First-principles data

compound; system; functional; remark; result
interstitial H defect near the a-SiO2/β-Ga2O3 interface with (-201) orientation; 5.9 Å from interface 2 in a-SiO2, bonded to 1 O for q = +1 and to 1 Si for q = -1; r²SCAN; "one site in one model; one charge is only metastable; its depth differs with its charge; the same calculation in HSE06 missed its lab check"; ε(+1/0) − E_VBM(β-Ga2O3) 4.13 eV
O vacancy with 2 N in place of 2 O beside it near the interface of amorphous Al2O3 on β-Ga2O3(-201); at a depth of 1.1 Å inside the β-Ga2O3, measured from interface 1; r²SCAN; "one site in one model; involves a charge at which two N have bonded as N2 or its anion; the defect moves or rebonds away from this site; includes a wider rearrangement of the stack; a broken-symmetry spin state; the same calculation in HSE06 missed its lab check"; "ε(+6/+2) − E_VBM(β-Ga2O3) 0.84 eV; ε(+4/+2) − E_VBM(β-Ga2O3) 0.78 eV"